Ca, film, in (110) orientation,, about 10 Å thick, with La for the outermost Ca; PBEsol; work function 2.7 eV
orthorhombic ordered Ta0.5Nb0.5N (Imm2), (100) surface plane, 8.7 Å film; PBE; work function 4.3 eV